Calculated properties

We ran DFT-PBE on NbWO₄ in I4̄m2 and found that its atomic volume is 11.5 Å³/atom.
We ran PBE+D3(BJ) on W3MoSe6Te2 in Pm and found that its theoretical minimum direct band gap is 0.935 eV.
When CdHgTe₂ in P3m1 (under 1 GPa) is calculated with DFT-PBEsol, the cell parameter a is 4.560 Å, the c-axis length is 7.479 Å, the volumetric mass density is 7.006 g/cc, the average nearest-neighbour interatomic distance is 2.795 Å, the shortest Hg–neighbor distance in the first coordination shell is 2.798 Å and the maximum distance from Hg to its first-shell neighbors is 2.804 Å.
When orthorhombic BaTiO₃ is calculated with GW (G0W0@PBE), the theoretical minimum direct band gap is 4.095 eV. Experimentally, BaTiO3 (tetragonal, P4mm) has a smallest direct gap of 3.05 eV (single crystal, 298 K, from k^2 extrapolation, optical absorption edge).